crystal & space group & system & method & remark & result & measured \\
\hline
LuSc5Ta2O14 & C2, No. 5 & +3.6% biaxial strain in the (001) plane, other dimensions held & PBEsol & doubtful & direction-averaged hole mass mh (harmonic mean) 1.880 m_e & - \\
CuAgInGaO4 & P3m1, No. 156 & - & PBE & - & electronic DOS g(EF) 0.049 states/eV per atom & - \\
Pb3C2Ge & Imm2 & - & PBEsol & - & ρ 8.993 g/cm³; mean nearest-neighbour distance 2.369 Å; a-axis length 3.854 Å; unit-cell edge length b 11.96 Å; unit-cell parameter c 5.753 Å; mean radius of the first coordination shell around the lead site 2.320 Å & - \\
InGaBi2 & P-4m2 & - & HSE06 & - & calculated electronic band gap 0.00 eV & - \\
LiAs & P4/mmm, No. 123 & - & PW91 & - & average DOS within approximately ±0.2 eV of the Fermi level 0.259 states/eV per atom & - \\
Ca2TiMnO6 & Fm-3m, No. 225 & on the lattice of Sr2TiMnO6 & PBEsol+U & doubtful & average electron effective mass 0.42 m_e & - \\
TaOS & Pmn21, No. 31 & at 6 GPa & PBEsol & - & average DOS within approximately ±0.2 eV of the Fermi level 0.520 states/eV per atom & - \\
Sr2PtO2S2 & Imm2, No. 44 & -0.5% uniaxial strain along [001] & MACE-MPA-0 (machine-learned potential) & - & strain-induced change in total energy 0.171 meV per atom; σ_uniaxial (tensile > 0) -0.555 GPa & - \\
zinc-blende PbTe & F-43m, No. 216 & - & r2SCAN+rVV10 & - & E − E_rocksalt 317.9 meV per atom & - \\
Nb & - & - & GFN1-xTB (tight binding) & - & isotropic aggregate VP 4.265 km/s; transverse elastic wave velocity in the polycrystal 2.110 km/s; Debye temperature derived from elastic moduli 263.8 K & longitudinal speed of sound = 5068 m/s (293 K), transverse speed of sound = 2100 m/s (bcc), Debye temperature = 275 K (bcc, calorimetric, approximate) \\
K2NbBiO6 & R3, No. 146 & - & MACE-MPA-0 (machine-learned potential) & - & minimum optical phonon frequency ω_min at the Γ point (imaginary modes negative) 95.38 cm-1 & - \\
Co5Pd & R32, No. 155 & -2% uniaxial strain along [1-100] & SevenNet-0 (machine-learned potential) & - & strain-induced change in total energy 1.813 meV per atom; σ_uniaxial (tensile > 0) -2.572 GPa & - \\